First-principles data

compound; space group; theory; result
IrO₄Sr; Cmc2₁, no. 36; r2SCAN; Curie–Weiss temperature -368 K
Ag₄Ba₂Ge₃In; P4̄m2, no. 115; r2SCAN; resistivity × MFP, worst axis 25.3 ×10⁻¹⁶ Ω m²